Simulation summary

At the hybrid DFT (HSE06) level, the ($\mathrm{Fe_{Ga}}$ + $\mathrm{In_{Ga}}$) complex in wurtzite GaN (P6$_3$mc) (charge +1, spin 2, about Cs symmetry, nucleus: In with 4 N at 2.09 to 2.16 Å, part of the defect, 3.2 Å from the atom with the most spin) (remark: the isotropic part lacks core polarization) shows a principal ¹¹⁵In hyperfine value (smallest in size) of 32.3 MHz, a principal ¹¹⁵In hyperfine value (middle in size) of 33.2 MHz and a principal ¹¹⁵In hyperfine value (largest in size) of 34.0 MHz.
According to hybrid DFT (HSE06), the ($\mathrm{Ga_{In}}$ + $\mathrm{Mo_{In}}$) complex in bixbyite In$_2$O$_3$ (Ia-3) (charge +2, spin 1/2, on the In site with 6 O at a mean 2.19 Å and the In site with 6 O at a mean 2.19 Å, about C1 symmetry, nucleus: In with 6 O at 2.14 to 2.34 Å, 3.39 Å from the atom with the most spin) (remark: the isotropic part lacks core polarization) has a principal ¹¹⁵In hyperfine value (smallest in size) of 58.9 MHz, a principal ¹¹⁵In hyperfine value (middle in size) of 59.0 MHz and a principal ¹¹⁵In hyperfine value (largest in size) of 61.9 MHz.
According to hybrid DFT (HSE06), C on P's site next to C on P's site in zinc-blende InP (F-43m) (charge +1, spin 1/2, about Cs symmetry, nucleus: In with 3 P at 2.55 to 2.60 Å, with the most spin, mean of 2 alike) (remark: this charge is never the stable one; the isotropic part lacks core polarization) has a principal ¹¹⁵In hyperfine value (smallest in size) of 930 MHz, a principal ¹¹⁵In hyperfine value (middle in size) of 938 MHz and a principal ¹¹⁵In hyperfine value (largest in size) of 1087 MHz.